Simulation summary

SiH3SiH2 on F/Ir(211) at an F precoverage of 12.8 atoms/nm², surface cell area 1.09 nm² / optB88-vdW//rev-vdW-DF2 (remark: the same calculation in rev-vdW-DF2 missed its lab check on clean surfaces; the layer rearranges into a higher form than its reference, and a lower one may exist; an adsorbate has partly split; an adsorbed state may be short-lived) / formation energy w.r.t. SiH4(g) + H2(g): -1.46 eV
cubic SrTiO3 (Pm-3m) with F on 2.08% of the O sites (1.0×10²¹ cm⁻³), periodic array of neutral dopants, at the undoped r2SCAN lattice, no spin-orbit coupling / LAK on r2SCAN geometries (remark: not checked against measurements; forms that distort the whole host were lower) / electron Fermi energy referenced to the conduction band edge: 0.146 eV
alpha-Al2O3 [R-3c, No. 167], vacancy–Ca complex (V_O–Ca_Al), lowest formation energy configuration for each q / r2SCAN (remark: not checked against measurements) / (+1/0) donor level above the valence band: 3.18 eV / d(E_T − E_V)/dp, +1/0 level: -5 meV/GPa / linear pressure coefficient of E_CBM − ε(+1/0): 54 meV/GPa
4H-SiC, N–C complex (N_C–C_Si), 4H polytype, charge 0, spin 1/2, on the hexagonal site of C and the quasi-cubic site of Si, about Cs symmetry, nucleus: Si with 4 C at 1.88 to 1.94 Å, 3.05 Å from the atom with the most spin, mean of 2 alike / HSE06 / spin-up minus spin-down electron count in the atom's Voronoi cell: 0.015 electrons / N_s↑ − N_s↓ in the atom's PAW sphere: 0.002 electrons / p-orbital spin population in the atom's PAW sphere: 0.005 electrons / d-projected spin magnetization within the atom's PAW sphere: 0.002 electrons
h-BN, B–Al complex (B_N–Al_B), at the measured lattice, charge +1, spin 1/2, about Cs symmetry, nucleus: N with 3 B at 1.45 Å, 3.13 Å from the atom with the most spin / HSE06 / p-orbital spin population in the atom's PAW sphere: 0.009 electrons
diamond cubic Si [Fd-3m], Be on Si's site, charge -1, spin 1/2, about Cs symmetry, nucleus: Be with 4 Si at 2.20 to 2.33 Å, part of the defect, 2.33 Å from the atom with the most spin / PBEsol on HSE06 geometries (remark: probably depends on the cell's size) / ⁹Be Fermi contact parameter: -1.14 MHz / axial hyperfine constant (A∥ − a_iso)/2 of the ⁹Be nucleus: -1.00 MHz / ⁹Be nuclear quadrupolar coupling constant C_Q: 0.49 MHz / spin-up minus spin-down electron count in the atom's Voronoi cell: 0.071 electrons
baddeleyite-type HfO2, O–Zr complex (O_i–Zr_Hf), charge -1, spin 1/2, about C1 symmetry, nucleus: Hf with 8 O at 2.05 to 2.32 Å, 2.18 Å from the atom with the most spin / DD-PBE0 on HSE06 geometries (remark: this charge is never the stable one; the isotropic part lacks core polarization) / A_iso(¹⁷⁷Hf): -20.5 MHz / ¹⁷⁷Hf dipolar HFC A_dip (A∥ = A_iso + 2A_dip): -0.66 MHz
*CH3CHCH2 → *CH2CHCH2 + *H over Pt(111) / rev-vdW-DF2 (remark: this method missed its lab check) / transition-state energy relative to the adsorbed reactant: 0.75 eV / transition-state energy referenced to the vapor-phase reactant: -0.75 eV
diffusion of the pair of substitutional Sn and a vacancy on Al sites along the Σ5 (310)[001] symmetric tilt grain boundary in CsCl-type IrAl / PBEsol (remark: not checked against measurements) / diffusion barrier along [001]: 2.06 eV / diffusion barrier along [1-30]: 4.97 eV / lowest-direction migration energy relative to bulk: -0.40 eV / migration barrier in the easiest direction minus the bulk's, plus the segregation energy: -2.13 eV
clean silver (111) surface, ordered monolayer of the alcohol C10H5F17O (R-OH → RO* + ½ H2, R = 1H,1H,2H,2H-perfluorodecyl), grafting density 2.32 molecules/nm², 1 per simulation cell / rev-vdW-DF2 (remark: this kind of calculation missed its lab check; such tilts were far too large) / tail-group tilt (from surface normal): 58 °
Sn on Zr's site in amorphous Ru50Zr50, mean over sites / r2SCAN (remark: a learned potential made the glass) / net Bader charge of Sn: 0.00 e / atoms-in-molecules (AIM) volume of Sn: 20.5 Å3 / on-site magnetic moment of Sn: 0 Bohr magnetons / nearest-neighbor distance of Sn: 2.72 Å
Al3Nb [I4/mmm, No. 139], D0_22, uniaxial-stress compression along [100], lateral stresses relaxed to zero / PBEsol (remark: past the first instability in r2SCAN) / compressive true stress σ_true at 12% compressive strain: 22.0 GPa / compressive true stress σ_true at 12.5% compressive strain: 21.9 GPa / compressive true stress σ_true at 13% compressive strain: 20.9 GPa / compressive true stress σ_true at 14% compressive strain: 17.1 GPa
elementary step Ni(CH2CHCH2)2* → Ni(CH2CHCH2)* + CH2CHCH2* over the Ni/Si termination of NiSi(111) after deposition of 7.8 Ni atoms per nm², surface cell area 1.16 nm² / rev-vdW-DF2 (remark: this method missed its lab check on clean surfaces' barriers; the barrier may be far too high, as the path may not begin at the reactant's lowest pose) / transition-state energy referenced to the vapor-phase reactant: -3.50 eV
α-cristobalite SiO2(101) with 4.9 single silanols per nm², reaction O-ZrI3* + H2O → O-ZrI2(OH)* + HI (co-reactant's ligand exchange; following O-H* + ZrI4 → O-ZrI3* + HI; the grafted Zr is bonded to one O and one OH of the surface), 1.63 nm² cell / rev-vdW-DF2//r2SCAN+rVV10 (remark: r2SCAN+rVV10 missed its lab check on barriers) / activation energy E_a measured from the adsorbed state: 1.04 eV / transition-state energy relative to the separated reactants: 0.06 eV / reverse barrier from the adsorbed products: 0.43 eV / overall barrier height including desorption, max(E_j − E_i) over all states i and later states j: 1.10 eV
the gas-phase ligand exchange TaH3Br2 + AlH3 → TaH4Br + AlH2Br / ωB97X-D3(BJ) / reaction entropy ΔS_r (298 K, 1 bar): 18.0 J/(mol K) / ZPE correction to ΔH_rxn: -1.5 kJ/mol
interface-adjacent H interstitial in the SiO2/GaN(1-100) heterostructure, 2.1 Å into the amorphous SiO2 from interface 1, bonded to 1 O at charge +1, bonded to 1 Ga at charge -1, Fermi level at the VBM of GaN, against H2 molecules / HISS (remark: one site in one model; not checked against measurements) / formation energy, charge state +1: -2.79 eV
amorphous Ga2O3, O atom (bonded to 3 Ga; 3.39 Å from the defect) at an O vacancy (charge 0; the missing O was bonded to 4 Ga; nearest metals Ga at 2.0 Å, Ga at 2.1 Å, Ga at 2.3 Å, Ga at 2.3 Å and Ga at 3.1 Å) / HSE06 on r2SCAN geometries (remark: such values missed their lab check; a learned potential made the glass) / NQCC C_Q for ¹⁷O: 2.95 MHz
zinc-blende InP, substitutional Ti on the In site (Ti_In), charge +1, atom: P with 1 Ti at 2.40 Å and 3 In at 2.61 Å, 2.4 Å from the defect / r2SCAN ΔSCF (remark: such values missed their lab check, which had only other elements; one k-point can split like atoms by about 0.3 eV) / P 2p core-level shift (CLS) referenced to the ideal bulk crystal: 0.23 eV / P 2p BE shift due to initial-state effects, relative to the perfect lattice: 0.21 eV / ΔE_B(P 2p) due to final-state effects (vs. the pristine host): 0.02 eV
perovskite CaTiO3 with 2 Nd for Ca and 2 Al for Ti in 8 formula units, one quasi-random cell, stress-free, space group Pm, pseudocubic axes a ≤ b ≤ c / PBEsol on r2SCAN+rVV10 geometries (remark: this method missed its lab check) / optical dielectric constant along the a axis: 5.72 / high-frequency relative permittivity ε_∞ in the b direction: 5.62 / electronic (ion-clamped) permittivity along c: 5.69
β-Si3N4(0001) with 6.0 OH and 6.0 NH per nm², after adsorbing 1.3 HCl per nm², removal of one surface atom as NH3(g), 1.50 nm² surface cell / rev-vdW-DF2//r2SCAN+rVV10 (remark: not checked against measurements; a rebuilt layer, which a real surface needn't reach; an upper bound; the starting surface has a lower form) / lowest removal energy found among the sites, with any ligands supplied by the surface: 3.42 eV
PtMg3 [P63cm, No. 185], r2SCAN-optimized geometry / PBEsol + Boltzmann transport with a constant mean free path (remark: not checked against measurements) / transverse orbital magnetoresistance Δρ/ρ at Bλ = 100 T nm (averaged over three axes): 10 % / transverse orbital magnetoresistance Δρ/ρ at Bλ = 1000 T nm (averaged over three axes): 150 % / orbital Δρ/ρ (B ∥ I, three-axis average, Bℓ = 100 T nm): 4.5 % / orbital Δρ/ρ (B ∥ I, three-axis average, Bℓ = 1000 T nm): 46 %
NbC [Fm-3m, No. 225], substitutional Na on the Nb site (Na_Nb) / r2SCAN / Na Bader charge: 0.80 e / atomic magnetic moment of sodium: 0 Bohr magnetons / relaxation volume: 1.3 Å3 / closest Na-C contact: 2.32 Å
In-Ga-O in the amorphous phase (In:Ga at. ratio 2:1), O atom (bonded to 4 In; 3.32 Å from the defect) at an O vacancy (charge 0; the missing O was bonded to 1 In and 2 Ga; nearest metals Ga at 1.7 Å, Ga at 2.0 Å, In at 2.4 Å, In at 2.9 Å and Ga at 3.7 Å) / LAK on r2SCAN geometries (remark: such values missed their lab check; a learned potential made the glass; it may ionize in a larger cell; the sign means little, as η is near 1) / NQCC C_Q for ¹⁷O: -2.12 MHz
HN(CH3)2 adsorbed on Al-terminated Ni2Al3(10-11) / optB88-vdW//rev-vdW-DF2 (remark: the same calculation in rev-vdW-DF2 missed its lab check on binding energies) / harmonic Gibbs free energy of adsorption at 10 Pa and 200 °C: -0.07 eV / harmonic Gibbs free energy of adsorption at 10 Pa and 300 °C: 0.19 eV / harmonic Gibbs free energy of adsorption at 10 Pa and 400 °C: 0.44 eV